Simulation summary

| formula | space group | system | functional | remark | result |
|---|---|---|---|---|---|
| Al3 La1 Si1 | I4mm, tetragonal | - | r2SCAN meta-GGA | - | ρλ figure of merit for c-axis transport 12.35 10⁻¹⁶ Ω m² |
| Ca1 Ge1 Si1 Zn2 | I4̄m2, tetragonal | - | DFT (PBEsol) | - | ρλ figure of merit for c-axis transport 117.1 10⁻¹⁶ Ω m² |
| BaPdAlSi2 | I-4m2 | - | r2SCAN meta-GGA | - | ρλ figure of merit for c-axis transport 28.78 10⁻¹⁶ Ω m² |
| TaN | P-62m | - | DFT (PBEsol) | - | ρλ figure of merit for c-axis transport 36.54 10⁻¹⁶ Ω m² |
| Ni4GeSi | P4mm | - | r2SCAN meta-GGA | - | ρλ figure of merit for c-axis transport 33.13 10⁻¹⁶ Ω m² |
| Ti2HfMo2 | R-3m | - | r2SCAN meta-GGA | - | ρλ figure of merit for c-axis transport 8.208 10⁻¹⁶ Ω m² |
| Ge2 Ta1 | P4/nmm, tetragonal | - | DFT (PBEsol) | - | ρλ figure of merit for c-axis transport 47.08 10⁻¹⁶ Ω m²; relative energy E_rel (reference: P6222 structure) 106.4 meV/atom |
| Ag1 La2 Y1 | I4̄m2, tetragonal | - | r2SCAN meta-GGA | - | ρλ figure of merit for c-axis transport 16.96 10⁻¹⁶ Ω m² |
| Ta2Rh | I4/mcm | on the lattice of Ta2Co | DFT (PBEsol) | - | ρλ figure of merit for c-axis transport 13.53 10⁻¹⁶ Ω m² |
| TiTaWRu3 | P3m1 | - | r2SCAN meta-GGA | - | ρλ figure of merit for c-axis transport 8.864 10⁻¹⁶ Ω m² |
| Y2Ti2GeSi | P4mm | - | r2SCAN meta-GGA | - | ρλ figure of merit for c-axis transport 31.47 10⁻¹⁶ Ω m² |
| P1 Sc2 | P4/nmm, tetragonal | lattice parameters set to Sc₂As values | DFT (PBEsol) | - | ρλ figure of merit for c-axis transport 81.89 10⁻¹⁶ Ω m² |
| Mg1 N1 Sc1 Y2 | P4/mmm, tetragonal | - | r2SCAN meta-GGA | - | ρλ figure of merit for c-axis transport 25.00 10⁻¹⁶ Ω m² |
| Nb4 Rh1 | R3̄m, rhombohedral | - | DFT (PBEsol) | - | ρλ figure of merit for c-axis transport 8.504 10⁻¹⁶ Ω m²; Hill-averaged Poisson ratio 0.341; isotropic aggregate VP 5.676 km/s; transverse wave speed cT in a polycrystalline solid 2.788 km/s; Debye temperature derived from elastic moduli 365.1 K |
| InZrAg | P63/mmc | - | r2SCAN meta-GGA | - | ρλ figure of merit for c-axis transport 5.319 10⁻¹⁶ Ω m² |
| Cu2 Mg1 Pd3 | P3̄m1, trigonal | lattice parameters set to Pd₃AgCu₂ values | r2SCAN meta-GGA | - | ρλ figure of merit for c-axis transport 13.01 10⁻¹⁶ Ω m² |
| Ba1 Cu2 La1 Sb2 | P3̄m1, trigonal | - | r2SCAN meta-GGA | doubtful | ρλ figure of merit for c-axis transport 2303 10⁻¹⁶ Ω m² |
| PdTe | P42/mmc | - | r2SCAN meta-GGA | - | ρλ figure of merit for c-axis transport 42.59 10⁻¹⁶ Ω m² |
| Ba1 Ca1 Cu1 | P4/nmm, tetragonal | lattice parameters set to BaCaZn values | r2SCAN meta-GGA | - | ρλ figure of merit for c-axis transport 23.13 10⁻¹⁶ Ω m² |
| Ag1 Al1 Cu1 | P3̄m1, trigonal | - | r2SCAN meta-GGA | - | ρλ figure of merit for c-axis transport 12.25 10⁻¹⁶ Ω m² |
| Mo4 Nb1 W1 | P3m1, trigonal | - | r2SCAN meta-GGA | - | ρλ figure of merit for c-axis transport 7.401 10⁻¹⁶ Ω m² |
| Mo2 Ni1 Ti3 | P4/mmm, tetragonal | lattice parameters set to Ti₃Mo₂Al values | DFT (PBEsol) | - | ρλ figure of merit for c-axis transport 12.42 10⁻¹⁶ Ω m² |
| Au5 Ta1 | P4/mmm, tetragonal | - | r2SCAN meta-GGA | - | ρλ figure of merit for c-axis transport 16.97 10⁻¹⁶ Ω m² |
| C1 Hf2 Se1 | R3m, rhombohedral | - | r2SCAN meta-GGA | - | ρλ figure of merit for c-axis transport 66.09 10⁻¹⁶ Ω m² |